Ag1 O2 Tl1 (R-3m), under biaxial strain of +1.2% in the (11-20) plane by r2SCAN -> mean density of states in a window of roughly ±0.2 eV centred on EF 0.219 states/eV per atom, mean carrier speed at the Fermi energy 2.135 10⁵ m/s, E_strain 2.523 meV/atom, average of the two in-plane principal stresses (tension taken as positive) 2.197 GPa
FeZnPb2O6 (R3), +3% uniaxial strain along [0001], other dimensions held by PBEsol -> mean density of states in a window of roughly ±0.2 eV centred on EF 0.262 states/eV per atom, spin polarisation near the Fermi level -25.47 %, maximum local spin moment 3.638 Bohr magnetons, E_strain 5.476 meV/atom, longitudinal stress in uniaxial tension (+) or compression (−) 5.095 GPa
MnCo2Ge (Fm-3m) by r2SCAN -> mean density of states in a window of roughly ±0.2 eV centred on EF 0.322 states/eV per atom, mean carrier speed at the Fermi energy 5.362 10⁵ m/s, spin polarisation near the Fermi level 77.46 %, maximum local spin moment 3.254 Bohr magnetons [experimental value: ordered moment = 3.61 μB (for Mn, spin moment, neutron scattering)]
Hf1 Se6 Sr2 Ti1 (P4mm), 0.5 GPa by LDA -> mean density of states in a window of roughly ±0.2 eV centred on EF 0.193 states/eV per atom
Zr3C2N (Immm) by OFR2 -> mean density of states in a window of roughly ±0.2 eV centred on EF 0.207 states/eV per atom
Pd5NiGe4 (Pm), -0.75% uniaxial strain along [100] by HSE12s -> mean density of states in a window of roughly ±0.2 eV centred on EF 0.144 states/eV per atom, E_strain 0.315 meV/atom, longitudinal stress in uniaxial tension (+) or compression (−) -0.765 GPa
Cd3 In4 (R-3m), 4.5 GPa by LDA (remark: doubtful) -> mean density of states in a window of roughly ±0.2 eV centred on EF 0.377 states/eV per atom
Al2 Bi3 Lu3 N1 (Fmm2) by PBEsol -> mean density of states in a window of roughly ±0.2 eV centred on EF 0.372 states/eV per atom
Fe1 Pt2 Zn1 (P4/mmm), under biaxial strain of +2.4% in the (001) plane by SOGGA -> mean density of states in a window of roughly ±0.2 eV centred on EF 0.455 states/eV per atom, mean carrier speed at the Fermi energy 5.450 10⁵ m/s, spin polarisation near the Fermi level -45.02 %, maximum local spin moment 3.003 Bohr magnetons, orbital contribution to the magnetic moment of the most magnetic element 0.057 Bohr magnetons, E_strain 12.35 meV/atom
Ba2 Ga1 Mg4 Sn3 (P-4m2), +0.5% strain applied along the [001] axis by PBEsol -> mean density of states in a window of roughly ±0.2 eV centred on EF 0.372 states/eV per atom, E_strain 0.047 meV/atom, longitudinal stress in uniaxial tension (+) or compression (−) 0.253 GPa
Hf1 Ni1 Ru1 Si2 (Cccm) by PBEsol -> mean density of states in a window of roughly ±0.2 eV centred on EF 0.417 states/eV per atom
Si1 Zr2 (I4/mcm), -2.4% strain applied along the [110] axis by rVV10 -> mean density of states in a window of roughly ±0.2 eV centred on EF 0.569 states/eV per atom